Calculated properties

| compound | case | method | remark | result |
|---|---|---|---|---|
| clean GaSb(110) | reaction As4(g) → As4* (adsorption of a growth species), 1.58 nm² cell | r2SCAN+rVV10 | not checked against measurements | adsorbate binding energy E$_b$ (negative if bound) -0.76 eV |
| H-passivated InN(000$\bar{1}$) | reaction AlCH3(g) → AlCH3* (adsorption of a growth species), three out of four top-layer atoms carry H, 1.30 nm² simulation cell | HSE06-D3(BJ)//r2SCAN+rVV10 | not checked against measurements; a bond of the slab itself opens; its electronic state is in doubt | adsorbate binding energy E$_b$ (negative if bound) -2.30 eV |
| atomic sulfur on Rh(110) | 1.6 S/nm², most stable site | rev-vdW-DF2 | this method missed its lab check on pure metals | adsorption energy of S relative to H$_2$S(g) − H$_2$(g) (negative = exothermic) -2.47 eV |
| one N$_2$ molecule on free-standing monolayer 1H-MoS$_2$ with two S vacancies, one in each face at the closest possible separation | - | RPBE-D3(0) on r2SCAN+rVV10 geometries | r2SCAN+rVV10 missed its lab check on the few such cases measured; the molecule can also react with the sheet | energy of physisorption (negative if energetically favourable) -0.154 eV |
| clean GaAs(111)A-(2×2) surface | reaction Sb2(g) → Sb2* (adsorption of a growth species), periodic surface cell, 1.66 nm² | r2SCAN+rVV10 | not checked against measurements | adsorbate binding energy E$_b$ (negative if bound) -1.65 eV |
| atomic boron on W(100) | 1.2 B/nm², most stable site | RPBE on rescaled rev-vdW-DF2 geometries | the same calculation in rev-vdW-DF2 missed its lab check on pure metals | E$_{ad}$ of B with μ_B = E(BH$_3$) − (3/2) E(H$_2$) (gas-phase molecules, negative if exothermic) -2.24 eV |
| atomic H on the Al-terminated θ-CuAl2(001) surface | 1.4 H/nm², most stable site | rev-vdW-DF2 | this method missed its lab check on pure metals | ΔE$_{ads}$ for ½ H$_2$(g) + * → H* (negative if exothermic) -0.06 eV |
| one neon atom on suspended monolayer 1H-WSe$_2$ with a single top-side selenium vacancy | - | HSE06-D3(BJ) on r2SCAN+rVV10 geometries | r2SCAN+rVV10 missed its lab check on the few such cases measured | signed depth of the upper-side physisorption well (negative if bound) -0.058 eV |
| atomic O on the Ni-terminated δ-Ni2Si(100) surface | lattice setting b < a < c, 1.9 × 10¹⁴ O atoms/cm², preferred site | r2SCAN+rVV10 on rescaled rev-vdW-DF2 geometries | the same calculation in rev-vdW-DF2 missed its lab check on pure metals; the clean slab may be magnetic | adsorption energy of O relative to H$_2$O(g) − H$_2$(g) (negative = exothermic) -0.32 eV |
| H$_2$ (one molecule) on pristine free-standing single-layer 1H-WS$_2$ | - | rev-vdW-DF2 on r2SCAN+rVV10 geometries | r2SCAN+rVV10 missed its lab check on the few such cases measured | energy of physisorption (negative if energetically favourable) -0.053 eV |
| C(ads) on the Al-terminated (110) face of Al$_3$Ti | 1.4 C/nm², most stable site | RPBE on rescaled rev-vdW-DF2 geometries | the same calculation in rev-vdW-DF2 missed its lab check on pure metals | reaction energy ΔE for CH$_4$(g) + * → C* + 2 H$_2$(g) (negative if exothermic) 2.54 eV |
| clean Al-adatom AlN(000$\bar{1}$)-(2×2) surface | reaction InCH3(g) → InCH3* (adsorption of a growth species), periodic surface cell, 1.00 nm² | RPBE//r2SCAN+rVV10 | not checked against measurements; the molecule splits as it adsorbs | adsorbate binding energy E$_b$ (negative if bound) -3.00 eV |
| atomic phosphorus on Mo(111) | 1.9 P/nm², most stable site | r2SCAN+rVV10 on rescaled rev-vdW-DF2 geometries | the same calculation in rev-vdW-DF2 missed its lab check on pure metals | E$_{ad}$ of P with μ_P = E(PH$_3$) − (3/2) E(H$_2$) (gas-phase molecules, negative if exothermic) -2.72 eV |
| atomic N on the Si/Ti-terminated C54-TiSi2(131) surface | axes chosen so that a < b < c, 1.4 nitrogen atoms per square nanometre, energetically most favourable site | rev-vdW-DF2 | this method missed its lab check on pure metals | E$_{ad}$ of N with μ_N = E(NH$_3$) − (3/2) E(H$_2$) (gas-phase molecules, negative if exothermic) -0.78 eV |
| one Ar atom on a free-standing graphene sheet bearing a Stone–Wales defect | - | rev-vdW-DF2 on r2SCAN+rVV10 geometries | r2SCAN+rVV10 missed its lab check on the few such cases measured | energy of physisorption (negative if energetically favourable) -0.099 eV |
| clean (111) surface of silicon in its 2×2 adatom reconstruction | reaction As4(g) → As4* (adsorption of a growth species), periodic surface cell, 1.54 nm² | HSE06-D3(BJ)//r2SCAN+rVV10 | not checked against measurements; includes a rearrangement of the surface | adsorbate binding energy E$_b$ (negative if bound) -1.87 eV |
| one He atom on free-standing graphene with a 16-atom hole (four rings, fused as in pyrene) whose 10 rim atoms are replaced by O | - | rev-vdW-DF2 on r2SCAN+rVV10 geometries | r2SCAN+rVV10 missed its lab check on the few such cases measured | energy of physisorption (negative if energetically favourable) -0.015 eV |
| clean InP(111)A-2×2 | reaction Sb2(g) → Sb2* (adsorption of a growth species), 1.80 nm² cell | HSE06-D3(BJ)//r2SCAN+rVV10 | not checked against measurements | adsorbate binding energy E$_b$ (negative if bound) -2.65 eV |